4H-zinc sulfide (#186), initial space group P63mc by HSE → calculated energy gap 3.42 eV; vs expt.: band gap 3.85 eV (4H)
Bi₂O₆SrTi (#146) by LDA+U → directionally averaged hole effective mass (harmonic mean) 2.159 m₀